aqueous [Co(C2H4NO2)(OH)(H2O)3], octahedral, quartet, ligand bound by 1 amine N and 1 carboxyl O; ligand, in any protonation state: glycinate by ωB97M-V/SMD//B3LYP-D4 with no outer waters -> energy of the highest occupied molecular orbital -8.900 eV, lowest unoccupied MO energy (orbital may be spatially diffuse) 0.639 eV, ΔG_solv (implicit solvent) -202.1 kJ/mol, dipole magnitude 5.56 D
near-interface interstitial H atom in the pseudomorphic Al0.25Ga0.75N-on-GaN(0001) stack, 2.7 Å into the GaN from interface 1, the Ga face, (0001), of GaN against Al0.25Ga0.75N, bonded to 1 Ga + 1 N at charge +1, bonded to 3 Ga at charge -1 by DFT-HSE06 (remark: one site in one model; one charge is only metastable; this method missed its lab check) -> +1/0 CTL relative to the GaN VBM 3.69 eV, (+1/0) charge transition level below the CBM of GaN -0.48 eV, +1/0 CTL relative to the Al0.25Ga0.75N VBM 3.93 eV, (+1/0) charge transition level below the CBM of Al0.25Ga0.75N -0.22 eV
F/RuAl(110) with 23.9 F atoms nm⁻² adsorbed on the originally clean surface, reaction F(g) → F(surface), surface unit cell of 1.00 nm² by RPBE//r2SCAN+rVV10 (remark: r2SCAN+rVV10 missed its lab check; a rebuilt layer, which a real surface needn't reach; r2SCAN+rVV10's magnetism here may be an artefact) -> mean reaction energy between zero coverage and this coverage -4.64 eV
gas-phase oxidative addition RhCp(CO) + H2O → RhHCp(OH)(CO) by ωB97M-V//ωB97X-D3(BJ) (remark: this method missed its lab check on transition metals' reaction enthalpies) -> ΔH of reaction at 298 K -39.0 kJ/mol, Δ_rG(100 °C, 1 bar) 17.7 kJ/mol, Δ_rG(200 °C, 1 bar) 33.0 kJ/mol, Δ_rG(300 °C, 1 bar) 48.1 kJ/mol, Δ_rG(400 °C, 1 bar) 63.1 kJ/mol
CH2C(C)CCCH_ads on ruthenium (10-15) by r2SCAN+rVV10//rev-vdW-DF2 (remark: the same calculation in rev-vdW-DF2 missed its lab check) -> ΔE_form (ref. CH4(g) and H2(g)) 6.43 eV
cubic diamond (carbon), substitutional H, neutral defect with 1 unpaired electron, hydrogen relaxed off-center by DFT-r2SCAN -> off-centre shift of hydrogen relative to the lattice site 0.58 Å
Cu2Cd Laves phase (P63/mmc), r2SCAN-optimized geometry by PBEsol + Boltzmann transport with a constant mean free path (remark: the same calculation in r2SCAN missed its lab check) -> ordinary Hall coefficient R_0 at 295 K in a weak field parallel to a (negative for electron-like carriers) -0.610 ×10⁻¹⁰ m³/C, weak-field ordinary Hall constant at 295 K for a c-axis field (positive if hole-like) -0.795 ×10⁻¹⁰ m³/C, direction-averaged ordinary low-field Hall coefficient R_H at 295 K (negative for electrons) -0.672 ×10⁻¹⁰ m³/C
gaseous C2H6, name: ethane by PBE0-D3(BJ)//ωB97X-D3(BJ) -> vertical ionisation energy (VIE) 12.20 eV, IE_ad 11.20 eV
isolated neutral La–Tl diatomic system, lowest unrestricted SCF solution located by scalar-relativistic r2SCAN -> 2M_S at R = 1.6 Å 0.00, 2M_S at R = 1.8 Å 0.00, 2M_S at R = 2 Å 0.00, 2M_S at R = 2.2 Å 0.00, 2M_S at R = 2.4 Å 2, 2M_S at R = 2.6 Å 4
amorphous InGaZnO4, In atom (bonded to 6 O at 2.09 to 2.25 Å), defect-free, quenched sample 3 by LAK on r2SCAN geometries (remark: such values missed their lab check, which had only other elements; a learned potential made the glass) -> quadrupole coupling constant C_Q of ¹¹⁵In 218 MHz
the first transition state in the aqueous cleavage of the Si-Si bond of Si(BH3⁻)(SiH3)(OH)-SiH3 (a cluster model of silicon with boron) by OH⁻, 3 further explicit waters, etchant at 1 mol/L, associative path; at this point: Si-O forms by ωB97M-V/SMD//B3LYP-D4 (remark: continuum solvation is poor at so high a charge) -> bond order (Wiberg) of the Si–Si linkage to the departing fragment 0.79, intrinsic atomic orbital (IAO) charge on the Si center 0.79 e, IAO-derived partial atomic charge on the Si being displaced 0.17 e, Wiberg bond order of the Si–O bond being formed 0.25
the gas-phase ligand exchange Co(tmeda)Cl2 + AlH3 → CoH(tmeda)Cl + AlH2Cl, tmeda: tetramethylethylenediamine by ωB97X-D3(BJ) -> reacting Co-Cl bond length in reactant 1 2.21 Å, MBO of the reacting Co–Cl bond in reactant 1 0.85, atomic charge of Co in the first reactant from Hirshfeld population analysis 0.26 e, length of the reacting Al–H bond in the second reactant 1.59 Å, BO_Mayer(Al–H) of the reacting bond in reactant 2 0.95, aluminum partial charge in reactant 2 (Hirshfeld scheme) 0.49 e
In-Ga-Zn oxide (amorphous, 1:4:1 metal atomic ratio), Ga atom (neighbours O at 1.78, 1.85 and 1.85 Å; nearest metal In at 3.01 Å; 1.67 Å from the defect) at an O vacancy (charge +1; the missing O was bonded to 1 In, 1 Ga and 1 Zn; nearest metals Ga at 1.7 Å, In at 2.0 Å, Zn at 2.5 Å, Ga at 3.2 Å and Ga at 3.5 Å) by HSE06 on r2SCAN geometries (remark: a learned potential made the glass; this form is never the stable one in HSE06) -> atomic s spin population ρ_s in the PAW sphere 0.042 electrons, p-electron spin moment of the atom within its PAW sphere 0.073 electrons, atomic d spin population ρ_d within the PAW radius 0.017 electrons
hydrogen transfer to the surface (Si3H8* → SiH3SiHSiH3* + H*) on tetragonal MoSi2(112) with Si termination and an initial Si adatom density of 16.9 nm⁻², 1.24 nm² surface supercell by harmonic transition-state theory on rev-vdW-DF2 (remark: this method missed its lab check on clean surfaces' barriers; the layer has a lower arrangement that the search missed; the surface itself rearranges; counts from the reactant's rearranged layer) -> log10 of the reaction probability per gas-surface collision at 300 °C -2.6
In-Ga-Zn oxide (amorphous, 1:3:2 metal atomic ratio), O atom (bonded to 2 In and 1 Zn at 1.92 to 2.11 Å), quenched structure 5, no defects by LAK on r2SCAN geometries (remark: such values missed their lab check; a learned potential made the glass) -> C_Q(¹⁷O) 4.92 MHz
CH3CH2CH2CH3* → CH3CH2CH2CH2* + H* on the Al-terminated Al3Ti(110) surface by RPBE//rev-vdW-DF2 (remark: the reactant is unbound in this method, so this means little) -> activation barrier relative to the adsorbed reactant 1.87 eV